Calculated properties

[DFT (PBEsol)] Cd3Zn2S4Te [Imm2], neutral Zn-on-Cd antisite (site 1 of 3), 30-atom cell, from the pure elements: energy of formation = -0.2 eV
[DFT (PBEsol)] Cd4 S1 Se3 [Amm2], neutral cadmium-site vacancy (next to 4 Se), 32-atom cell, from the pure elements (remark: doubtful): energy of formation = 3.3 eV
[GAM] Cs4ClI3 [Cmmm], neutral I interstitial, 32-atom cell, from the pure elements (remark: doubtful: it includes the strain energy of another functional's geometry): energy of formation = 0.6 eV
[r2SCAN meta-GGA] Mg5NiO6 (magnesium nickel oxide) [C2/m], neutral magnesium-site vacancy (site 1 of 3), 36-atom cell, from the pure elements (remark: doubtful: two programs disagree under PBEsol): energy of formation = 6.6 eV
[HSE06 hybrid DFT] Cd1 Pb4 S1 Te4 [P-1], neutral lead-site vacancy (next to 3 S and 3 Te), 30-atom cell, from the pure elements (remark: doubtful: it includes the strain energy of another functional's geometry): energy of formation = 2.0 eV
[DFT (PBEsol)] Hg2 S1 Te2 Zn1 [Cm], neutral mercury antisite on the tellurium site (site 3 of 4), 36-atom cell, from the pure elements: energy of formation = 1.2 eV
[rMS-RPBEl] Ca2RuPt3Si4 [P-4m2], neutral Pt vacancy (4-fold site), 40-atom cell, from the pure elements (remark: doubtful: it includes the strain energy of another functional's geometry): energy of formation = 3.6 eV
[rVV10] Pt1 S2 Se8 Sn4 [P3m1], neutral selenium-site vacancy (site 7 of 8), 45-atom cell, from the pure elements: energy of formation = 0.9 eV
[DFT (PBEsol)] Mg3ZnGa4 [P-1], neutral O interstitial, 32-atom cell, from the pure elements: energy of formation = -3.7 eV
[r2SCAN+rVV10] Hf1 Se3 Te1 Zr1 [Pm], neutral tellurium-site vacancy (next to 2 Hf and 1 Zr), 24-atom cell, from the pure elements (remark: doubtful: it includes the strain energy of another functional's geometry): energy of formation = 3.1 eV
[DFT (PBEsol)] TaNbC2 (tantalum niobium carbide) [P-1], neutral carbon-site vacancy (site 5 of 5), 32-atom cell, from the pure elements: energy of formation = 0.3 eV
[PET-OMat-S (machine-learned potential)] Na5NpO6 [C2/m], neutral Na vacancy (site 2 of 3), 36-atom cell, from the pure elements: energy of formation = 3.4 eV
[HSE06 hybrid DFT] Mg2PdBi intermetallic [P4/mmm], neutral palladium antisite on the bismuth site, 32-atom cell, from the pure elements (remark: doubtful: it includes the strain energy of another functional's geometry): energy of formation = -1.4 eV
[PET-OMat-S (machine-learned potential)] As4 Ga6 In1 Sb3 [P1], neutral antimony antisite on the gallium site (site 2 of 6), 28-atom cell, from the pure elements: energy of formation = 1.7 eV
[PET-OMat-S (machine-learned potential)] TaCoSi (tantalum cobalt silicide) [Pnma], neutral cobalt antisite on the silicon site, 24-atom cell, from the pure elements: energy of formation = 1.9 eV
[PET-OMAD-S (machine-learned potential)] Ti2TaNbC2 (titanium tantalum niobium carbide) [P3m1], neutral carbon-site vacancy (next to 3 Nb and 3 Ta), 48-atom cell, from the pure elements: energy of formation = 2.6 eV
[WC] ζ-V2O5 [C2/m], neutral hydrogen in an interstitial position, 42-atom cell, O-rich (remark: doubtful: it includes the strain energy of another functional's geometry): energy of formation = -0.9 eV
[mBEEF] ScZrTi2P2 (scandium zirconium titanium phosphide) [I4mm], neutral titanium-site vacancy, 30-atom cell, from the pure elements (remark: doubtful: it includes the strain energy of another functional's geometry): energy of formation = 1.2 eV
[r2SCAN-L] Rb2PdPtO4 (rubidium palladium platinum oxide) [Pm], neutral platinum-site vacancy, 32-atom cell, from the pure elements (remark: doubtful: it includes the strain energy of another functional's geometry): energy of formation = 3.5 eV
[MACE-MPA-0 (machine-learned potential)] Ti13Si3 [Pmm2], neutral Si vacancy (site 1 of 3), 32-atom cell, Si-rich: energy of formation = 3.7 eV
[WC] Au2SnSb2 (gold tin antimonide) [R-3m], neutral copper in an interstitial position, 35-atom cell, from the pure elements (remark: doubtful: it includes the strain energy of another functional's geometry): energy of formation = 0.4 eV
[DFT-LDA] S2 Se4 Zr3, neutral selenium-site vacancy (site 2 of 2) in a sheet, 27-atom cell, from the pure elements (remark: doubtful: it includes the strain energy of another functional's geometry): energy of formation = 2.6 eV
[r2SCAN-L] As1 Ga2 In2 Sb3 [Amm2], neutral arsenic-site vacancy, 32-atom cell, from the pure elements (remark: doubtful: it includes the strain energy of another functional's geometry): energy of formation = 2.4 eV
[r2SCAN meta-GGA] FeAl intermetallic [Imma], neutral aluminum-site vacancy, 36-atom cell, Fe-rich (remark: doubtful: it includes the strain energy of another functional's geometry): energy of formation = 1.6 eV
[PET-MAD-S 1.6 (machine-learned potential)] CuSbS2 [P-1], neutral Sb vacancy, 32-atom cell, from the pure elements: energy of formation = 1.2 eV
[r2SCAN+rVV10] hexagonal Ge2Bi2Te5 [P-3m1], neutral Te vacancy (next to 3 Ge), 36-atom cell, from the pure elements: energy of formation = 2.3 eV
[r2SCAN meta-GGA] ZrTi4Se10 [P-3m1], neutral Se vacancy (site 2 of 5), 45-atom cell, from the pure elements (remark: doubtful: it includes the strain energy of another functional's geometry): energy of formation = 2.1 eV
[r2SCAN meta-GGA] TiNi2CuAl2 intermetallic [Amm2], neutral aluminum-site vacancy (next to 4 Al, 2 Cu, 6 Ni and 2 Ti), 24-atom cell, from the pure elements: energy of formation = 2.1 eV
[r2SCAN+rVV10] Zr3SSe5 [P3m1], neutral S vacancy, 36-atom cell, from the pure elements: energy of formation = 4.3 eV
[DFT-LDA] SnPtSe4 [P-3m1], neutral Se-on-Pt antisite, 24-atom cell, from the pure elements (remark: doubtful: it includes the strain energy of another functional's geometry): energy of formation = 1.5 eV
[WC] MgZn7O8 [C2], neutral O vacancy (site 3 of 4), 32-atom cell, from the pure elements (remark: doubtful: it includes the strain energy of another functional's geometry): energy of formation = 4.4 eV
[rSCAN] SnGe3 (tin germanide) [Cmcm], neutral tin-site vacancy, 32-atom cell, Ge-rich (remark: doubtful: it includes the strain energy of another functional's geometry): energy of formation = 2.8 eV